GaAlSeS (space group P-3m1), freestanding sheet, 4L | rVV10 | ionisation energy: 6.02 eV
Ta2Mo2SSe6I (space group Cm), middle pair | MS0 (remark: doubtful: the average over energy may be far from the value at the Fermi level itself, and can even change the other way) | density of electronic states g(E) within roughly 0.4 eV on either side of the Fermi level: 0.349 states/eV per atom
Ir<sub>2</sub>Co<sub>3</sub>Ag (space group P3m1), (11-20) face, film thickness 5.3 Å | DFT (PBEsol) | avg. NN distance r<sub>NN</sub>: 2.414 Å | slab thickness between the outermost nuclei: 4.422 Å | minimum atomic pair distance r<sub>min</sub>: 2.285 Å
KNa2H3Cl6 (space group C2/m) | PET-OMAD-S (machine-learned potential) | VRH shear modulus G: 3.58 GPa | aggregate Young's modulus Y (VRH): 9.91 GPa | highest Γ-point phonon frequency of the simulation cell: 1148 1/cm | mixing enthalpy with respect to R-3m KHCl<sub>2</sub> and R-3m NaHCl<sub>2</sub>: 2.245 meV atom⁻¹ | Poisson's ratio (Voigt–Reuss–Hill average): 0.384 | polycrystalline longitudinal sound velocity: 3.396 km s⁻¹